We ran rigid-ion Morse (force field) on MgZnO2 (space group Pmn21) (-0.8% biaxial strain in the (001) plane) and found that its strain energy per atom is 0.333 meV/atom and its average in-plane stress (tensile positive) is -0.545 GPa.
When ordered Ba$_{0.75}$Ca$_{0.25}$Te (space group Cmmm, No. 65) ((001) biaxial strain, ε = +1%) is calculated with PET-MAD-S 1.6+D3(BJ) (machine-learned potential), the strain energy per atom is 1.667 meV/atom and the average in-plane stress (tensile positive) is 0.638 GPa.
When MgGa$_{2}$Se$_{3}$Te (space group P1, No. 1) (uniaxially strained by +1.5% along [010], zero transverse strain) is calculated with DFT-PBEsol, the strain energy per atom is 0.900 meV/atom and the σ (uniaxial, tension positive) is 0.717 GPa.
We ran Stillinger-Weber (force field) on ordered Cd$_{0.6}$Hg$_{0.4}$Se (space group R3m, No. 160) ((10$\bar{1}$0) biaxial strain, ε = +1%) and found that its strain energy per atom is 1.657 meV/atom and its average in-plane stress (tensile positive) is 0.944 GPa.
When Li$_{2}$PbGeS$_{4}$ (space group I$\bar{4}$2m, No. 121) (uniaxially strained by +2.4% along [001], zero transverse strain) is calculated with DFT-PBEsol, the strain energy per atom is 1.905 meV/atom and the σ (uniaxial, tension positive) is 1.205 GPa.
When NbIr (space group P4/mmm, No. 123) ((110) biaxial strain, ε = +1.6%) is calculated with PET-OMAD-S (machine-learned potential), the strain energy per atom is 6.602 meV/atom and the average in-plane stress (tensile positive) is 4.162 GPa.
We ran CHGNet 0.3.0 (machine-learned potential) on Ca$_{2}$Co$_{4}$B$_{4}$ON (space group Cmmm, No. 65) (uniaxially strained by -2.4% along [100]) and found that its strain energy per atom is 2.527 meV/atom and its σ (uniaxial, tension positive) is -3.107 GPa.
We ran DFT-HSE06 on MgAg$_{2}$Al$_{2}$ (space group C2/m, No. 12) (+3.6% (001) biaxial strain, out-of-plane dimension fixed) (remark: doubtful) and found that its strain energy per atom is 27.14 meV/atom.
When ordered BaSe$_{0.25}$Te$_{0.75}$ (space group Pmmm, No. 47) (-2.4% (001) biaxial strain, out-of-plane dimension fixed) is calculated with r²SCAN+D4, the strain energy per atom is 19.30 meV/atom and the average in-plane stress (tensile positive) is -2.143 GPa.
We ran MACE-MPA-0 (machine-learned potential) on LaGaSe$_{2}$ (space group P2$_{1}$, No. 4) ((001) biaxial strain, ε = +3%) and found that its strain energy per atom is 14.93 meV/atom and its average in-plane stress (tensile positive) is 2.961 GPa.
We ran PET-OMat-S+D3(BJ) (machine-learned potential) on GeBiTe$_{2}$Se (space group C2, No. 5) ((001) biaxial strain, ε = +1%) and found that its strain energy per atom is 1.272 meV/atom and its average in-plane stress (tensile positive) is 0.614 GPa.
When BaSi2 (space group P6/mmm) (-3% biaxial strain in the (11-20) plane, other dimensions held) is calculated with MS-B86bl (remark: doubtful), the strain energy per atom is 19.38 meV/atom.
We ran DFT-PBEsol on Cd3HgSTe3 (space group P3m1) (-1.5% uniaxial strain along [11-20]) and found that its strain energy per atom is 0.741 meV/atom and its σ (uniaxial, tension positive) is -0.543 GPa.
We ran DFT-PBEsol on RbAg$_{3}$Te$_{2}$ (space group P$\bar{3}$m1, No. 164) (+1.6% (0001) biaxial strain, out-of-plane dimension fixed) and found that its strain energy per atom is 2.147 meV/atom and its average in-plane stress (tensile positive) is 0.593 GPa.
When orthorhombic Cu$_{2}$GeSe$_{3}$ ((010) biaxial strain, ε = +0.5%) is calculated with DFT-HSE06, the strain energy per atom is 0.413 meV/atom and the average in-plane stress (tensile positive) is 0.598 GPa.
When tetrataenite (NiFe) (uniaxially strained by +3% along [100], zero transverse strain) is calculated with EAM (force field), the strain energy per atom is 13.24 meV/atom and the σ (uniaxial, tension positive) is 12.46 GPa.